Computed values

Formula & System & Theory & Remark & Energy of molecular adsorption, with negative values meaning bound [eV] \\
\hline
bare Mo(110) & MoOCl4 adsorbed on a full inhibitor layer of (dimethylamino)trimethylsilane (bound by SiMe3(NMe2) → SiC5H14N* + ½ H2; 2.0 per nm²), 1.54 nm² cell & optB88-vdW//r2SCAN+rVV10 & not checked against measurements; the inhibitors move aside, over an unknown barrier & -3.08 \\
(0001)-oriented 4H-SiC whose topmost Si atoms each carry one chemisorbed H & MoO2Cl2 adsorbed, 0.98 nm² cell & ωB97M-V//r2SCAN+rVV10 & not checked against measurements; on the hexagonally stacked one of this polytype's two terraces & -0.36 \\
amorphous SiO2 with 4.1 OH per nm² & thiophene adsorbed, 1.45 nm² cell & HSE06-D3(BJ)//r2SCAN+rVV10 & not checked against measurements; one patch of a glass that a learned potential made; the reference surface relaxed to a lower form; the slab has a lower form & -0.81 \\
bare Pt(111) slab & H2 adsorbed, 1.07 nm² cell & r2SCAN+rVV10 & its electronic state is in doubt & -0.08 \\
a-Si$_3$N$_4$ surface bearing 4.3 NH$_2$ groups and 4.3 NH groups per nm² & tetrakis(dimethylamido)titanium adsorbed, 1.16 nm² cell & HSE06-D3(BJ)//r2SCAN+rVV10 & not checked against measurements; one patch of a glass that a learned potential made; the slab has a lower form & -1.04 \\
clean (100)-oriented TiN surface & dicarbonyl(cyclopentadienyl)cobalt adsorbed, 1.16 nm² cell & rev-vdW-DF2//r2SCAN+rVV10 & not checked against measurements; the adsorbed molecule has a nearly broken bond & -1.88 \\
bare Ru(0001) & HfCl4 adsorbed on a full inhibitor layer of ethanethiol (bound by EtSH → C2H5S* + ½ H2; 6.3 per nm²), less one molecule per cell,, 1.57 nm² cell & rev-vdW-DF2//r2SCAN+rVV10 & not checked against measurements & -0.20 \\
bare W(110) slab & tricarbonyl(trimethylenemethane)ruthenium adsorbed on a full inhibitor layer of ethanol (bound by EtOH → C2H5O* + ½ H2; 6.7 per nm²), 1.48 nm² cell & rev-vdW-DF2//r2SCAN+rVV10 & not checked against measurements & -0.34 \\